- vacancy-ordered double perovskite rubidium hexachloroplatinate (space group Fm-3m, no. 225): MS-PBEl electron band mass 0.79 mₑ